Computed values

[PET-OMat-S (machine-learned potential)] PtSbSe (space group Pmn21), (010) surface, 10.3 Å film: specific surface energy = 1.07 J/m2
[MACE-MPA-0+D3(BJ) (machine-learned potential)] Cs5CuSb2 (cesium copper antimonide) (space group R-3m), (11-20) slab, 9.5 Å thick layer: specific surface energy = 0.33 J/m2
[HISS] Ti-Rh-Pt compound Ti5Rh4Pt (space group P4/mmm), (1 0 1) slab, 11.4 Å thick layer (remark: doubtful: it includes the strain energy of another functional's geometry): specific surface energy = 2.15 J/m2
[PBEsol] Mg2Pt3Al (space group Cmmm), (010) surface, 18.5 Å film: specific surface energy = 1.79 J/m2
[LDA] ZrTiAs2 (space group P63mc), (11-20) surface, 9.2 Å film (remark: doubtful: it includes the strain energy of another functional's geometry): specific surface energy = 1.74 J/m2
[r2SCAN] Ti-Nb-Mo compound TiNb2Mo3 (space group Cmm2), (1 0 0) slab, 9.5 Å thick layer: specific surface energy = 2.88 J/m2
[PET-MAD-S 1.6 (machine-learned potential)] InAlPSb (space group P3m1), (11-20) surface, 6.4 Å film: specific surface energy = 0.59 J/m2
[LDA] CsRbZn2P2 (cesium rubidium zinc phosphide) (space group P-3m1), (11-20) slab, 8.1 Å thick layer (remark: doubtful: it includes the strain energy of another functional's geometry): specific surface energy = 0.49 J/m2
[r2SCAN] Sr6Rh2Ag (space group P-31m), (10-11) surface, 9.5 Å film: specific surface energy = 0.48 J/m2
[HSE06] RhGa3 (space group P42/mnm), (100) surface, 9.7 Å film (remark: doubtful: it includes the strain energy of another functional's geometry): specific surface energy = 1.52 J/m2
[r2SCAN] BeZn3Te4 (space group I-42m), (100) surface, 11.9 Å film: specific surface energy = 0.90 J/m2
[r2SCAN+SOC] Hf-Pd-In compound HfPdIn (space group P-62m), (10-10) slab, 6.6 Å thick layer (remark: doubtful: it includes the strain energy of another functional's geometry): specific surface energy = 1.80 J/m2
[HSE06] tetragonal BaO2, (1 0 0) slab, 20.8 Å thick layer: specific surface energy = 1.02 J/m2
[r2SCAN] CaFeC (calcium iron carbide) (space group P4/nmm), (1 0 0) slab, 12.0 Å thick layer: specific surface energy = 1.56 J/m2
[PBEsol] La-Ir-In compound LaIr2In2 (space group I4/mmm), (1 0 0) slab, 4.3 Å thick layer: specific surface energy = 1.11 J/m2
[MACE-MPA-0 (machine-learned potential)] Y3Ni2Si2 (yttrium nickel silicide) (space group Immm), (1 0 0) slab, 6.0 Å thick layer: specific surface energy = 1.44 J/m2
[r2SCAN] VCrMnGe (vanadium chromium manganese germanide) (space group F-43m), (1 1 0) slab, 4.1 Å thick layer (remark: doubtful): specific surface energy = 1.66 J/m2
[r2SCAN+rVV10] AuCoO2 (gold cobalt oxide) (space group R-3m), (11-20) slab, 12.9 Å thick layer: specific surface energy = 1.66 J/m2
[PBEsol] Cd2SeTe (space group Pmc21), (010) surface, 7.7 Å film: specific surface energy = 0.24 J/m2
[LDA] La4Sn2O (space group I4/mmm), (100) surface, 7.2 Å film (remark: doubtful: it includes the strain energy of another functional's geometry): specific surface energy = 1.05 J/m2
[HSE06] BaRuPtO6 (barium ruthenium platinum oxide) (space group P312), (11-20) slab, 5.3 Å thick layer (remark: doubtful: it includes the strain energy of another functional's geometry): specific surface energy = 0.59 J/m2
[r2SCAN] HfTiB4 (space group I-4m2), (100) surface, 9.5 Å film: specific surface energy = 3.76 J/m2
[EAM (force field)] Pt-Ag-Cu compound PtAg2Cu3 (space group Pmmm), (1 1 0) slab, 6.6 Å thick layer: specific surface energy = 1.37 J/m2
[HSE06] Ca-In compound Ca9In4 (space group I4/m), (1 0 1) slab, 14.7 Å thick layer (remark: doubtful: it includes the strain energy of another functional's geometry): specific surface energy = 0.62 J/m2
[r2SCAN] MgHf3N (magnesium hafnium nitride) (space group Cmcm), (1 1 0) slab, 12.5 Å thick layer: specific surface energy = 2.21 J/m2
[PET-OMat-S (machine-learned potential)] Fe-Pt compound Fe4Pt5 (space group I4/mmm), (1 1 0) slab, 22.7 Å thick layer: specific surface energy = 2.28 J/m2
[PBEsol] alpha-Mg2C3, (1 0 0) slab, 10.5 Å thick layer: specific surface energy = 1.47 J/m2
[PBEsol] Pb2SSe (space group Fmmm), (1 0 0) slab, 10.6 Å thick layer: specific surface energy = 0.53 J/m2
[r2SCAN+rVV10] NiAu2Zn (space group P4mm), (110) surface, 6.0 Å film: specific surface energy = 1.54 J/m2
[SOGGA] Ni-Cu compound Ni2Cu13 (space group P-1), (1 0 0) slab, 8.1 Å thick layer (remark: doubtful: it includes the strain energy of another functional's geometry): specific surface energy = 2.18 J/m2
[HSE12s] Mg-Au-Bi compound MgAu2Bi (space group P4/mmm), (1 1 0) slab, 4.8 Å thick layer (remark: doubtful: it includes the strain energy of another functional's geometry): specific surface energy = 0.58 J/m2
[PET-OMat-S (machine-learned potential)] IrNiO4 (iridium nickel oxide) (space group P2/c), (0 0 1) slab, 5.0 Å thick layer: specific surface energy = 1.09 J/m2